Simulation summary

compound, symmetry, system, measured, functional, result
paramontroseite VO2, "Pnma, orthorhombic", -, "density 4 g/cm³ (paramontroseite, orthorhombic)", r²SCAN+U, density 4.27 g/cm^3; formation energy ΔE_cp relative to the most competing phases 52 meV/atom
FeKO2, "Pna21, orthorhombic", -, -, PBE+U, density 3.15 g/cm^3
Zr2CO2, "R-3m, rhombohedral", -, -, r²SCAN+rVV10, density 5.53 g/cm^3; atomization energy per atom 7.54 eV per atom
CoMnB, "P4/mbm, tetragonal", without spin polarization, -, DFT (r2SCAN), density 8.18 g/cm^3; atomization energy per atom 4.77 eV per atom; DOS at E_F 1.18 per eV per atom
LaCm3O6, "P3m1, trigonal", -, -, DFT (r2SCAN), density 10.55 g/cm^3; formation energy ΔE_cp relative to the most competing phases 10 meV/atom; atomization energy per atom 6.77 eV per atom
Ta3Ni2SiC, Fd-3m, -, -, DFT (r2SCAN), density 12.93 g/cm^3; formation energy ΔE_cp relative to the most competing phases 27 meV/atom; atomization energy per atom 7.13 eV per atom; DOS at E_F 0.44 per eV per atom
CoTiB, "Pmma, orthorhombic", -, -, DFT (r2SCAN), density 6.35 g/cm^3; formation energy ΔE_cp relative to the most competing phases 5 meV/atom; atomization energy per atom 5.89 eV per atom; DOS at E_F 0.38 per eV per atom
NaLi2N3, Pmmm, -, -, DFT (r2SCAN), density 2.00 g/cm^3; atomization energy per atom 3.36 eV per atom; DOS at E_F 0.20 per eV per atom
ScPtSn, P-62c, -, -, DFT (r2SCAN), density 10.20 g/cm^3; atomization energy per atom 5.40 eV per atom; DOS at E_F 0.44 per eV per atom
VBa2O4, "P21/c, monoclinic", -, -, r²SCAN+U, density 5.33 g/cm^3; formation energy ΔE_cp relative to the most competing phases -8 meV/atom
GaNaS2, "I-42d, tetragonal", -, -, r²SCAN+rVV10, density 2.93 g/cm^3; formation energy ΔE_cp relative to the most competing phases -44 meV/atom; atomization energy per atom 3.70 eV per atom
PtRb2Se2, "Immm, orthorhombic", -, -, r²SCAN+rVV10, density 6.06 g/cm^3; formation energy ΔE_cp relative to the most competing phases -93 meV/atom; atomization energy per atom 3.69 eV per atom
VCrF5, "C2/c, monoclinic", -, -, r²SCAN+rVV10, density 3.71 g/cm^3; formation energy ΔE_cp relative to the most competing phases 55 meV/atom; atomization energy per atom 4.92 eV per atom
RbKO, Pnma, -, -, DFT (r2SCAN), density 3.42 g/cm^3; formation energy ΔE_cp relative to the most competing phases 40 meV/atom; atomization energy per atom 2.55 eV per atom
Mn2Li3GeP, "P4mm, tetragonal", -, -, DFT (PBE), density 3.77 g/cm^3; formation energy ΔE_cp relative to the most competing phases 143 meV/atom; atomization energy per atom 3.15 eV per atom; DOS at E_F 0.18 per eV per atom
AlGdSi, "I41md, tetragonal", -, -, DFT (PBE), density 5.66 g/cm^3; formation energy ΔE_cp relative to the most competing phases -16 meV/atom; atomization energy per atom 4.52 eV per atom; DOS at E_F 0.17 per eV per atom